Simulation summary

Task: estimate the r²SCAN molecular dynamics result for the recoil ejection of F from the surface of α-cristobalite SiO2(101) with 4.9 nm⁻² of single (non-geminal) silanols and 0.6 nm⁻² of added HF (T = 0 K, cell area A = 1.63 nm², E_recoil = 8.628 eV, outward and ⊥ surface, F bound to 1 surface Si, height −1.62 Å relative to the topmost atom, single trajectory).
Answer: force on fluorine directed back towards the surface at 5.99 fs 4.46 eV/Å, force on fluorine directed back towards the surface at 12.99 fs 3.30 eV/Å, force on fluorine directed back towards the surface at 19.84 fs 2.42 eV/Å, force on fluorine directed back towards the surface at 30.34 fs 1.12 eV/Å, force on fluorine directed back towards the surface at 39.34 fs 0.67 eV/Å and force on fluorine directed back towards the surface at 51.34 fs 0.72 eV/Å

Task: estimate the r²SCAN molecular dynamics result for the recoil ejection of F from the surface of initially clean Mo(110) surface with F at a coverage of 7.2 × 10¹⁴ cm⁻² (outermost F atom with 3 F-Mo bonds to the surface, 5.733 eV recoil along the outward surface normal, 0.84 nm² cell, 0 K, single trajectory) (remark: may be off, as the trajectory didn't conserve energy well; the fragment may still share charge with the slab where its flight was stopped).
Answer: force on fluorine directed back towards the surface at 7.24 fs 2.52 eV/Å, force on fluorine directed back towards the surface at 15.45 fs 2.50 eV/Å, force on fluorine directed back towards the surface at 23.52 fs 1.97 eV/Å and force on fluorine directed back towards the surface at 35.17 fs -1.12 eV/Å